Simulation summary

NbTiN2 (P3m1), C_N center (next to 1 Nb and 3 Ti), 25% C-doped / DFT-PBEsol / density of states within about 0.4 eV of the Fermi level: 0.657 states/eV per atom
TaFe2 (P63/mmc), Mn substituting for Ta, 1 in 12 / DFT-r2SCAN / density of states within about 0.4 eV of the Fermi level: 0.811 states/eV per atom / spin polarisation near the Fermi level: 15.17 % / net spin moment of the cell: 51.48 μB / largest spin moment on one atom: 3.522 μB
Zr4Co7Si6 (Im-3m), neutral Si_Co center (6-fold site), 34-site supercell / DFT (LDA) / density of states within about 0.4 eV of the Fermi level: 0.653 states/eV per atom
Mg4P2Se (P4/mmm) / DFT (LDA) / density of states within about 0.4 eV of the Fermi level: 0.392 states/eV per atom
ZrVZn (Imma) / DFT (LDA) / density of states within about 0.4 eV of the Fermi level: 1.157 states/eV per atom
RuO2 (P42/mnm), Al substituting for Ru, 1 in 8 / DFT-PBEsol / density of states within about 0.4 eV of the Fermi level: 0.653 states/eV per atom
tantalum carbide (Immm) / PW91 / density of states within about 0.4 eV of the Fermi level: 0.313 states/eV per atom
TiNbGe4 (C2) / DFT-PBE / density of states within about 0.4 eV of the Fermi level: 0.509 states/eV per atom
RuIr (P4/mmm) / PBE+SOC (remark: doubtful) / density of states within about 0.4 eV of the Fermi level: 0.990 states/eV per atom
Si2CGe (P-4m2), at a (001) biaxial strain of -1%, indices referred to the ordered structure's axes / DFT-PBEsol / density of states within about 0.4 eV of the Fermi level: 0.204 states/eV per atom
HfCoNiSi2 (I-4m2), neutral V_Hf center, 25-site supercell / DFT-r2SCAN / density of states within about 0.4 eV of the Fermi level: 0.622 states/eV per atom
TaWN2 (Pmm2), Hf_W center, doped with 25% Hf, biaxially strained by +1% in the (010) plane ({11-20} in parent hexagonal indices) / DFT-r2SCAN / density of states within about 0.4 eV of the Fermi level: 0.251 states/eV per atom
ordered LaSe0.75S0.25 (Pm-3m), N_S center, substituted fraction x = 1/4 / DFT-r2SCAN / density of states within about 0.4 eV of the Fermi level: 0.557 states/eV per atom
L12 ScPd3 (Pm-3m) / DFT-PBEsol (remark: doubtful) / density of states within about 0.4 eV of the Fermi level: 0.534 states/eV per atom
SnSi5Ge3C3 (Pm) / DFT (LDA) / density of states within about 0.4 eV of the Fermi level: 0.101 states/eV per atom
fluorite-type lutetium dihydride, neutral C_i center, 24-site supercell / optB88-vdW / density of states within about 0.4 eV of the Fermi level: 0.130 states/eV per atom
PtPdSi (I-4m2), neutral V_Si center, 24-site supercell / DFT-PBEsol / density of states within about 0.4 eV of the Fermi level: 0.277 states/eV per atom
In3AlAsSb3 (R3m), neutral As_Al center, 32-site supercell / DFT-PBEsol / density of states within about 0.4 eV of the Fermi level: 0.483 states/eV per atom
Hf4CN3 (C2/m), Zr_Hf center (next to 1 C and 5 N), 25% Zr-doped / SCAN / density of states within about 0.4 eV of the Fermi level: 0.262 states/eV per atom
ZrNb3B8 (P6/mmm), neutral Zr_Nb center, 24-site supercell / DFT-r2SCAN / density of states within about 0.4 eV of the Fermi level: 0.269 states/eV per atom
ordered Ge0.875Si0.125 (R3), Sb_Ge center (site 2 of 3), 14.3% Sb-doped / DFT-PBE / density of states within about 0.4 eV of the Fermi level: 0.310 states/eV per atom
W2AlN (P63/mmc), B substituting for N, 1 in 8 / DFT-r2SCAN / density of states within about 0.4 eV of the Fermi level: 0.551 states/eV per atom
PtPd2 (P-3m1), neutral Pd vacancy (next to 6 Pd and 6 Pt), 24-atom cell / PBE+D3(BJ)-ATM (remark: doubtful) / density of states within about 0.4 eV of the Fermi level: 1.506 states/eV per atom
CoNi3Si8 (Pm-3m), Sb_Si center, substituted fraction x = 1/16 / DFT-PBE / density of states within about 0.4 eV of the Fermi level: 0.267 states/eV per atom
TaMoS2Se2 (P-6m2), Nb substituting for Ta, 1 in 4 / rev-vdW-DF2 (remark: doubtful: the cells may differ in a second way, such as a distortion that only some of them made, so their differences needn't come from the stated change) / density of states within about 0.4 eV of the Fermi level: 0.477 states/eV per atom
CaCuP (P6_3/mmc), Cd_Cu center, substituted fraction x = 1/8 / DFT-r2SCAN (remark: doubtful) / density of states within about 0.4 eV of the Fermi level: 0.206 states/eV per atom
ferric sulfide(0001) surface (R-3c), d_slab = 4.7 Å / DFT-PBE (remark: doubtful) / density of states within about 0.4 eV of the Fermi level: 1.139 states/eV per atom
Zr3CN2 (P-1), S_N center (site 1 of 3), substituted fraction x = 1/8 / DFT (LDA) / density of states within about 0.4 eV of the Fermi level: 0.291 states/eV per atom
monoclinic CuMnO2, Mg_Mn center, substituted fraction x = 1/9 / DFT (LDA) (remark: not the ground state) / density of states within about 0.4 eV of the Fermi level: 0.385 states/eV per atom / spin polarisation near the Fermi level: 29.37 % / net spin moment of the cell: 30.62 μB / largest spin moment on one atom: 3.570 μB
Ga4C (R-3m) / DFT-PBEsol / density of states within about 0.4 eV of the Fermi level: 0.287 states/eV per atom
W (Im-3m), Cu substituting for W, 1 in 32 / DFT-r2SCAN / density of states within about 0.4 eV of the Fermi level: 0.428 states/eV per atom
MoNbSe4 (P-6m2), W_Mo center, substituted fraction x = 1/4 / rev-vdW-DF2 / density of states within about 0.4 eV of the Fermi level: 0.403 states/eV per atom